Calculated properties

DFT (r2SCAN) run on CrO6Pd3 in Cmmm (remark: has imaginary modes) finished: wavenumber of the most imaginary phonon mode = -388 cm⁻¹
r2SCAN+U run on BaCoHo2O5 in Pnma (remark: has imaginary modes) finished: wavenumber of the most imaginary phonon mode = -105 cm⁻¹, frequency of the highest phonon mode = 619 cm⁻¹
r2SCAN+rVV10 run on C2H7N4NaO2 in Pnma (remark: has imaginary modes) finished: wavenumber of the most imaginary phonon mode = -99 cm⁻¹, frequency of the highest phonon mode = 3593 cm⁻¹, highest longitudinal-optic mode frequency at the Brillouin zone centre = 3593 cm⁻¹
r2SCAN+U run on CoO3Sr in C2/c (remark: has imaginary modes) finished: wavenumber of the most imaginary phonon mode = -37 cm⁻¹, frequency of the highest phonon mode = 691 cm⁻¹, highest longitudinal-optic mode frequency at the Brillouin zone centre = 685 cm⁻¹
DFT (r2SCAN) run on In2O6Zn3 in R3m (remark: has imaginary modes) finished: wavenumber of the most imaginary phonon mode = -45 cm⁻¹, frequency of the highest phonon mode = 762 cm⁻¹, highest longitudinal-optic mode frequency at the Brillouin zone centre = 742 cm⁻¹
DFT (r2SCAN) run on Bi2O5Ru in P21/c (remark: has imaginary modes) finished: wavenumber of the most imaginary phonon mode = -83 cm⁻¹
r2SCAN+rVV10 run on Mo2O11V2 in R-3m (remark: has imaginary modes) finished: wavenumber of the most imaginary phonon mode = -460 cm⁻¹, frequency of the highest phonon mode = 1035 cm⁻¹, highest longitudinal-optic mode frequency at the Brillouin zone centre = 1035 cm⁻¹
r2SCAN+U run on O6Ta2V in P-31m (remark: has imaginary modes) finished: wavenumber of the most imaginary phonon mode = -41 cm⁻¹, frequency of the highest phonon mode = 735 cm⁻¹
r2SCAN+U run on BiCoF6 in P-1 (remark: has imaginary modes) finished: wavenumber of the most imaginary phonon mode = -310 cm⁻¹, frequency of the highest phonon mode = 586 cm⁻¹, highest longitudinal-optic mode frequency at the Brillouin zone centre = 574 cm⁻¹
DFT (r2SCAN) run on BeSe in P63/mmc (remark: has imaginary modes) finished: wavenumber of the most imaginary phonon mode = -226 cm⁻¹, frequency of the highest phonon mode = 514 cm⁻¹
DFT (r2SCAN) run on MgO6PdRh2 in Cmmm (remark: has imaginary modes) finished: wavenumber of the most imaginary phonon mode = -228 cm⁻¹
r2SCAN+rVV10 run on B3H15NY in Cmc21 (remark: has imaginary modes) finished: wavenumber of the most imaginary phonon mode = -77 cm⁻¹, frequency of the highest phonon mode = 3531 cm⁻¹, highest longitudinal-optic mode frequency at the Brillouin zone centre = 3531 cm⁻¹
r2SCAN+U run on Co2F8NiSr in P2/m (remark: has imaginary modes) finished: wavenumber of the most imaginary phonon mode = -32 cm⁻¹, frequency of the highest phonon mode = 542 cm⁻¹, highest longitudinal-optic mode frequency at the Brillouin zone centre = 542 cm⁻¹
DFT (r2SCAN) run on ZrRhGa in P-62m (remark: has imaginary modes) finished: wavenumber of the most imaginary phonon mode = -97 cm⁻¹, frequency of the highest phonon mode = 237 cm⁻¹
DFT (r2SCAN) run on Sr3(AsO4)2 in R-3m (remark: has imaginary modes) finished: wavenumber of the most imaginary phonon mode = -40 cm⁻¹, frequency of the highest phonon mode = 934 cm⁻¹, highest longitudinal-optic mode frequency at the Brillouin zone centre = 934 cm⁻¹
r2SCAN+U+rVV10 run on BaF8MnSn2 in P-1 (remark: has imaginary modes) finished: wavenumber of the most imaginary phonon mode = -39 cm⁻¹, frequency of the highest phonon mode = 448 cm⁻¹, highest longitudinal-optic mode frequency at the Brillouin zone centre = 447 cm⁻¹
DFT (r2SCAN) run on BiO3Sr in R-3c (remark: has imaginary modes) finished: wavenumber of the most imaginary phonon mode = -552 cm⁻¹
DFT (r2SCAN) run on Ba2O9SrTi3 in Cmm2 (remark: has imaginary modes) finished: wavenumber of the most imaginary phonon mode = -111 cm⁻¹, frequency of the highest phonon mode = 798 cm⁻¹
DFT (r2SCAN) run on BaSr2PtO6 in P21/c (remark: has imaginary modes) finished: wavenumber of the most imaginary phonon mode = -81 cm⁻¹
DFT (r2SCAN) run on SiP2O7 in P63/m (remark: has imaginary modes) finished: wavenumber of the most imaginary phonon mode = -37 cm⁻¹, frequency of the highest phonon mode = 1297 cm⁻¹, highest longitudinal-optic mode frequency at the Brillouin zone centre = 1292 cm⁻¹
DFT (r2SCAN) run on Si(PO4)(OH) in C2/c (remark: has imaginary modes) finished: wavenumber of the most imaginary phonon mode = -124 cm⁻¹, frequency of the highest phonon mode = 3657 cm⁻¹, highest longitudinal-optic mode frequency at the Brillouin zone centre = 3657 cm⁻¹
DFT (r2SCAN) run on GdMoO5 in P21/c (remark: has imaginary modes) finished: wavenumber of the most imaginary phonon mode = -40 cm⁻¹, frequency of the highest phonon mode = 989 cm⁻¹
DFT (r2SCAN) run on Cl8NSc5 in C2/m (remark: has imaginary modes) finished: wavenumber of the most imaginary phonon mode = -226 cm⁻¹
DFT (r2SCAN) run on B15CaGd2K7O30 in R32 (remark: has imaginary modes) finished: wavenumber of the most imaginary phonon mode = -32 cm⁻¹, frequency of the highest phonon mode = 1528 cm⁻¹